HSE06 gives neutral S on the Pt site (SPt) (next to 1 S and 5 Se) in a sheet of Pt<sub>2</sub>SSe<sub>3</sub> (24-atom supercell) (remark: doubtful) an electron affinity (EA) of 4.21 eV.
HSE12s predicts that the orthorhombic perovskite zinc metagermanate(100) surface (film thickness 10.1 Å) has an electron affinity (EA) of 4.18 eV.
PBEsol predicts that the Cs<sub>2</sub>KCrBr<sub>6</sub>(110) surface in #225 (film thickness 15.7 Å) has a VBM depth below vacuum of 5.26 eV.
PBEsol gives the CsZnAs(010) surface in #12 (film thickness 4.2 Å) a surface energy γ of 0.53 J m⁻².
vdW-DF predicts that Bi substituting for Ca in CaMnF6 in P312 (1 in 6) (remark: doubtful: it includes the strain energy of another functional's geometry) has a substitution energy E<sub>sub</sub> of 5.66 eV.
HSE06 predicts that the (110) surface of Ba3O2 in I41md (10.9 Å film) has a DOS within ~0.2 eV of E<sub>F</sub> of 0.396 states/eV per atom.
WC gives a neutral vacancy on the Y sublattice (VY) in YAlSi<sub>2</sub> in #164 (32-atom simulation cell, with respect to the elemental phases) (remark: doubtful: it includes the strain energy of another functional's geometry) a formation energy E<sub>f</sub> of 3.46 eV.
WC gives Rh<sub>2</sub>Al<sub>5</sub> in #194 a DOS within ~0.4 eV of E<sub>F</sub> of 0.175 states/eV per atom.
r²SCAN gives Ga substituting for In (site 1 of 2) in In3AlAs4 in P-4m2 (1 in 12) a lattice parameter a of 4.221 Å, a c of 11.93 Å, a ⟨d<sub>NN</sub>⟩ (dopant site, 4-fold coordination) of 2.480 Å and a lattice volume change on a per-atom basis of -1.390 %.
PBEsol predicts that the La<sub>3</sub>As<sub>2</sub>S(010) surface in #71 (film thickness 9.0 Å) has a vacuum work function of 3.06 eV.
PBEsol+DMFT gives Ni incorporated on the Si sublattice (NiSi) (site 1 of 2) in 9R perovskite barium metasilicate (16.7% Ni doping) a largest long-lived d-shell local moment in the paramagnetic state of 0.000 μ_B and a max. instantaneous d moment of 1.165 μ_B.
MACE-MPA-0 (machine-learned potential) gives Sc6CoNiIn4 in I4/mmm a bulk modulus K of 74 GPa.
PBEsol predicts that a neutral Co vacancy (next to 4 Co and 8 Mn) in Mn5Co3 in Cmmm (32-atom cell) (remark: doubtful: the run may have ended in a false, metastable or unconverged electronic or spin state) has a DOS within ~0.4 eV of E<sub>F</sub> of 1.291 states/eV per atom, a DOS spin polarization near E<sub>F</sub> of 18.60 %, a net spin magnetisation per cell of 10.17 μ_B and a largest on-site spin moment of 1.689 μ_B.
PBEsol predicts that Hf substituting for Zr in ZrTi4Co in P4/mmm (1 in 4) has a substitution energy E<sub>sub</sub> of 0.06 eV.
r2SCAN+rVV10 gives LaCuRuGe<sub>2</sub> in #22 a DOS within ~0.4 eV of E<sub>F</sub> of 0.720 states/eV per atom.
PBEsol predicts that a neutral vacancy on the O sublattice (VO) (next to 4 Mg and 2 Zn) in Mg<sub>3</sub>ZnO<sub>4</sub> in #15 (32-atom simulation cell, with respect to the elemental phases) has a formation energy E<sub>f</sub> of 5.50 eV.